DFT results

Formula  Space group  Method  net spin moment [μB per atom]
ScNi4Sb2  P42/mnm  PBEsol  0.00
Cd2SiO4 (cadmium orthosilicate)  R-3  HSE06  0.00